compound, space group, method, result
Ca6Zn5Ge, Cmmm, DFT-r2SCAN, electric field gradient Vzz at Ge -2.53 ×10²¹ V/m²; germanium electric field gradient (EFG) asymmetry parameter 0.33; Ge quadrupolar coupling constant CQ (absolute value) 12.0 MHz; highest zero-field quadrupole resonance frequency of the Ge nuclei 1.98 MHz
Ca3Pt7Si2, R-3m, DFT-r2SCAN, n(Pt 5d) per atom summed over filled states 9.1; DOS-weighted average of E − EF over occupied Pt 5d states -3.81 eV; n(Si 3p) per atom summed over filled states 2.9; DOS-weighted average of E − EF over occupied Si 3p states -5.21 eV